Computed values

compound & system & method & remark & core-level Ti 2p binding-energy shift (relative to the same atom without the defect) [eV] \\
\hline
m-HfO₂(010) with TiN(001) top and bottom electrodes and 3.7 additional O atoms per nm² & Ti atom (bonded to 2 O at 1.88 to 2.03 Å and 5 N at 2.11 to 2.56 Å; bonded to the added O; 0.4 Å outside the electrode's outer plane) at interstitial O (1.7 Å into the monoclinic HfO2(010) from the electrode's outer plane) in a stack & r²SCAN ΔSCF & atoms' shifts narrowly missed their lab check; one small model of the interface; includes a wider rearrangement of the stack & 0.35 \\